Computed values

Task: estimate the GGA-PBEsol result for Sn substituting for As (site 3 of 3) in Al2PAs (Cm) (8.33% Sn) (remark: doubtful: the moment doesn't fit the electron count, so bands are partly filled on this k-mesh).
Answer: net spin magnetisation per cell 0.500 Bohr magnetons and largest local magnetic moment (spin contribution) 0.053 Bohr magnetons

Task: estimate the optB88-vdW+U result for Mg substituting for Li (site 1 of 3) in Li<sub>4</sub>MoCrO<sub>8</sub> (#38) (1 in 8).
Answer: net spin magnetisation per cell 0.999 Bohr magnetons and largest local magnetic moment (spin contribution) 1.021 Bohr magnetons

Q: What does GGA-PBEsol give for Sb substituting for Se in Mg2HgS2Se (P3m1) (1 in 4) (remark: doubtful: the moment doesn't fit the electron count, so bands are partly filled on this k-mesh)?
A: The net spin magnetisation per cell is 0.555 Bohr magnetons and the largest local magnetic moment (spin contribution) is 0.102 Bohr magnetons.

Q: What does r²SCAN+rVV10 give for N substituting for O (next to 2 Ta) in TaNbO<sub>5</sub> (#6) (1 in 20)?
A: The net spin magnetisation per cell is 1 Bohr magnetons and the largest local magnetic moment (spin contribution) is 0.626 Bohr magnetons.

Q: What does HSE give for a neutral vacancy on the Sn sublattice (site 1 of 2) in LiSbSn<sub>2</sub>O<sub>6</sub> (#146) (30-atom cell) (remark: doubtful)?
A: The net spin magnetisation per cell is 0.500 Bohr magnetons and the largest local magnetic moment (spin contribution) is 0.086 Bohr magnetons.

Task: estimate the GGA-PBE result for Sb substituting for Te in W<sub>3</sub>MoSe<sub>6</sub>Te<sub>2</sub> (#25) (1 in 4) (remark: doubtful: the moment doesn't fit the electron count, so bands are partly filled on this k-mesh).
Answer: net spin magnetisation per cell 0.631 Bohr magnetons and largest local magnetic moment (spin contribution) 0.111 Bohr magnetons

Task: estimate the r²SCAN result for Pt substituting for Ag in chalcopyrite AgInS2 (I-42d) (1 in 8).
Answer: net spin magnetisation per cell 1.001 Bohr magnetons and largest local magnetic moment (spin contribution) 0.526 Bohr magnetons

Task: estimate the GGA-PBEsol result for Sb substituting for Si (site 1 of 2) in GeSi<sub>3</sub>O<sub>8</sub> (#65) (1 in 6) (remark: doubtful).
Answer: net spin magnetisation per cell 0.248 Bohr magnetons and largest local magnetic moment (spin contribution) 0.081 Bohr magnetons

Task: estimate the r²SCAN result for As substituting for Te in NaAlSTe (#25) (1 in 8).
Answer: net spin magnetisation per cell 1 Bohr magnetons and largest local magnetic moment (spin contribution) 0.306 Bohr magnetons

Q: What does HSE give for a neutral P-on-Al antisite (next to 1 As and 3 Sb) in Al<sub>6</sub>As<sub>2</sub>PSb<sub>3</sub> (#157) (36-atom cell) (remark: doubtful)?
A: The net spin magnetisation per cell is 0.000 Bohr magnetons.

Q: What does r²SCAN+D3(BJ) give for a neutral vacancy on the Hf sublattice in Hf<sub>2</sub>ZrSe<sub>6</sub> (#12) (27-atom cell) (remark: doubtful: the moment doesn't fit the electron count, so bands are partly filled on this k-mesh)?
A: The net spin magnetisation per cell is 1.778 Bohr magnetons and the largest local magnetic moment (spin contribution) is 0.246 Bohr magnetons.

Task: estimate the GGA-PBE result for Sb substituting for Sn in rhombohedral K<sub>2</sub>Sn<sub>2</sub>O<sub>3</sub> (#166) (1 in 8) (remark: doubtful).
Answer: net spin magnetisation per cell 0.250 Bohr magnetons and largest local magnetic moment (spin contribution) 0.031 Bohr magnetons

Q: What does GGA-PBEsol give for a neutral vacancy on the Ga sublattice in alpha-Ga<sub>2</sub>O<sub>3</sub> (40-atom cell)?
A: The net spin magnetisation per cell is 3 Bohr magnetons and the largest local magnetic moment (spin contribution) is 0.388 Bohr magnetons.

Task: estimate the DFT-LDA result for As substituting for Se (site 1 of 4) in Ga<sub>2</sub>Se<sub>2</sub>S (#1) (25% As) (remark: doubtful).
Answer: net spin magnetisation per cell 0.000 Bohr magnetons and largest local magnetic moment (spin contribution) 0.000 Bohr magnetons

Task: estimate the GGA-PBEsol result for Li substituting for Cd in pyrochlore Cd<sub>2</sub>Ta<sub>2</sub>O<sub>7</sub> (1 in 8).
Answer: net spin magnetisation per cell 0.998 Bohr magnetons and largest local magnetic moment (spin contribution) 0.483 Bohr magnetons

Q: What does GGA-PBE give for a neutral S vacancy in Rb2MnS2 (Ibam) (30-atom cell) (remark: not the ground state)?
A: The net spin magnetisation per cell is 30 Bohr magnetons and the largest local magnetic moment (spin contribution) is 4.072 Bohr magnetons.

Q: What does GGA-PBE give for As substituting for Se in a sheet of GaSe (1 in 18) (remark: doubtful: the moment doesn't fit the electron count, so bands are partly filled on this k-mesh)?
A: The net spin magnetisation per cell is 0.500 Bohr magnetons and the largest local magnetic moment (spin contribution) is 0.082 Bohr magnetons.

Task: estimate the GGA-PBE result for a neutral vacancy on the Si sublattice in GeSi<sub>2</sub>N<sub>4</sub> (#122) (28-atom cell).
Answer: net spin magnetisation per cell 4 Bohr magnetons and largest local magnetic moment (spin contribution) 0.446 Bohr magnetons

Q: What does AM05 give for a neutral vacancy on the In sublattice (next to 4 P) in In<sub>2</sub>AlP<sub>2</sub>Sb (#44) (30-atom cell) (remark: doubtful)?
A: The net spin magnetisation per cell is 0.325 Bohr magnetons and the largest local magnetic moment (spin contribution) is 0.046 Bohr magnetons.

Q: What does GGA-PBE give for H substituting for O (site 2 of 3) in GeSi<sub>2</sub>O<sub>6</sub> (#5) (4.17% H)?
A: The net spin magnetisation per cell is 1 Bohr magnetons and the largest local magnetic moment (spin contribution) is 0.320 Bohr magnetons.

Q: What does GGA-PBE give for Pb substituting for In in In<sub>2</sub>GaAlO<sub>6</sub> (#187) (1 in 6) (remark: doubtful: the moment doesn't fit the electron count, so bands are partly filled on this k-mesh)?
A: The net spin magnetisation per cell is 0.885 Bohr magnetons and the largest local magnetic moment (spin contribution) is 0.136 Bohr magnetons.

Task: estimate the r²SCAN+D3(BJ)-ATM result for a neutral vacancy on the Hf sublattice in monoclinic HfO<sub>2</sub> (24-atom cell).
Answer: net spin magnetisation per cell 4 Bohr magnetons and largest local magnetic moment (spin contribution) 0.810 Bohr magnetons

Task: estimate the RPBE result for a neutral vacancy on the Al sublattice (6-fold site) in Ga<sub>2</sub>Al<sub>2</sub>GeO<sub>8</sub> (#8) (26-atom cell).
Answer: net spin magnetisation per cell 3 Bohr magnetons and largest local magnetic moment (spin contribution) 0.413 Bohr magnetons

Q: What does GGA-PBE give for Ti substituting for Sc in Na<sub>3</sub>ScCl<sub>6</sub> (#14) (1 in 4)?
A: The net spin magnetisation per cell is 1 Bohr magnetons and the largest local magnetic moment (spin contribution) is 0.803 Bohr magnetons.